Calculated properties

formula; symmetry; functional; result
CaLaNi4; F-43m; r²SCAN; "ε_2^inter(3 eV) 14; ε_2^inter(5 eV) 9.7"
Ti3RhPdIn3; P-6; r²SCAN; "ε_2^inter(0.5 eV) 63; ε_2^inter(0.75 eV) 46; ε_2^inter(1 eV) 47; ε_2^inter(1.25 eV) 38; ε_2^inter(1.5 eV) 30; ε_2^inter(2 eV) 20"
Zr3RhPt2ZnIn2; Amm2; r²SCAN; "ε_2^inter(0.5 eV) 61; ε_2^inter(0.75 eV) 35; ε_2^inter(1 eV) 23; ε_2^inter(1.25 eV) 13; ε_2^inter(1.5 eV) 19; ε_2^inter(2 eV) 25"
HfTiB3; Cmcm; r²SCAN; "ε_2^inter(0.5 eV) 25; ε_2^inter(0.75 eV) 28; ε_2^inter(1 eV) 26; ε_2^inter(1.25 eV) 20; ε_2^inter(1.5 eV) 19; ε_2^inter(2 eV) 18"
LaYSi; I4/mmm; r²SCAN; "ε_2^inter(0.5 eV) 19; ε_2^inter(0.75 eV) 19; ε_2^inter(1 eV) 21; ε_2^inter(1.25 eV) 20; ε_2^inter(1.5 eV) 22; ε_2^inter(2 eV) 17"
Ca2Pt4Ga3As; P-4m2; r²SCAN; "ε_2^inter(0.5 eV) 55; ε_2^inter(0.75 eV) 63; ε_2^inter(1 eV) 53; ε_2^inter(1.25 eV) 46; ε_2^inter(1.5 eV) 36; ε_2^inter(2 eV) 17"
Zr2V3Co; R-3m; r²SCAN; "ε_2^inter(0.5 eV) 89; ε_2^inter(0.75 eV) 67; ε_2^inter(1 eV) 57; ε_2^inter(1.25 eV) 55; ε_2^inter(1.5 eV) 52; ε_2^inter(2 eV) 27"
Ca2Ni4Ge3; Cmce; r²SCAN; "ε_2^inter(3 eV) 7.7; ε_2^inter(5 eV) 7.8"
Ba2La3Se6; C2/m; r²SCAN+rVV10; "ε_2^inter(3 eV) 1.8; ε_2^inter(5 eV) 5.2"
Ca4PdAg2; R-3m; r²SCAN; "ε_2^inter(3 eV) 4.2; ε_2^inter(5 eV) 3.2"
LaAgGa2; Cmcm; r²SCAN; "ε_2^inter(3 eV) 14; ε_2^inter(5 eV) 6.8"
Y4NiRu2; R-3m; r²SCAN; "ε_2^inter(3 eV) 12; ε_2^inter(5 eV) 8.9"